Computed values

When the ALD surface step Ni(CH3N(CH2)CH2CH2N(CH3)CH3)Cl2* → NiCl2* + CH3N(CH2)CH2CH2N(CH3)CH3* on the Ni/Si-terminated NiSi(111) slab is calculated with harmonic transition-state theory on optB88-vdW//rev-vdW-DF2 (remark: the same calculation in rev-vdW-DF2 missed its lab check on barriers; the barrier may be far too high, as the path may not begin at the reactant's lowest pose; no saddle, as the path falls straight to the products), the log10 of the forward rate coefficient in s⁻¹ at 200 °C is 9.3, the log10 of the forward rate coefficient in s⁻¹ at 300 °C is 9.8, the log10 of the forward rate coefficient in s⁻¹ at 400 °C is 10.2 and the base-10 logarithm of the per-site reverse rate constant in s⁻¹ at 300 °C and unit coverages is 9.1. We ran HSE06 ΔSCF on r²SCAN+rVV10 geometries on a C atom (in C3H7Cl2Si; bonded to 2 H and 2 C) of the adsorbed product of the step O-H* + Si(nPr)Cl3 → O-Si(nPr)Cl2* + HCl on hydroxylated α-Al2O3 (0001) facet with bridge-bonded OH at a surface concentration of 15.3/nm² (coverage = 0.73/nm2) (remark: its lab check passed, but had no case like this; the product may have lower forms) and found that its binding energy E_b of the carbon 1s level with respect to the vacuum level of the surface without adsorbates (calibrated to one measured line) is 288.92 eV.